Calculated properties

tetragonal Hf5Bi4 in I4/m, biaxial ε_∥ = +0.8%, (001) plane
functional: MS0
density of states N(E) averaged over approximately E_F ± 0.2 eV: 0.937 states/eV per atom

orthorhombic PtCuF4 in Immm, +3% uniaxial deformation along [100], cell otherwise fixed
functional: PBEsol
density of states N(E) averaged over approximately E_F ± 0.2 eV: 0.555 states/eV per atom
spin polarization ratio near the Fermi energy: -65.02 %
largest local spin magnetic moment μ_spin: 0.431 μB
elastic strain energy: 3.321 meV per atom
uniaxial stress (tension positive): 2.541 GPa

tetragonal YGaPbSi in P4/mmm
functional: WC
density of states N(E) averaged over approximately E_F ± 0.2 eV: 0.475 states/eV per atom

monoclinic Ti2SiGe in C2/m
functional: PBEsol
density of states N(E) averaged over approximately E_F ± 0.2 eV: 0.529 states/eV per atom

orthorhombic Zr2Co2Li in Immm, -3% [010] uniaxial strain
functional: r²SCAN
remark: doubtful: the average over energy may be far from the value at the Fermi level itself, and can even change the other way
density of states N(E) averaged over approximately E_F ± 0.2 eV: 0.803 states/eV per atom

tetragonal Sc2TiNbGe2 in P-4m2
functional: OFR2
density of states N(E) averaged over approximately E_F ± 0.2 eV: 0.772 states/eV per atom

tetragonal MnCu5Sb in P4/mmm
functional: WC
density of states N(E) averaged over approximately E_F ± 0.2 eV: 0.466 states/eV per atom
spin polarization ratio near the Fermi energy: -24.76 %
largest local spin magnetic moment μ_spin: 3.476 μB

cubic ScNi2 in Fd-3m
functional: PBEsol
density of states N(E) averaged over approximately E_F ± 0.2 eV: 0.714 states/eV per atom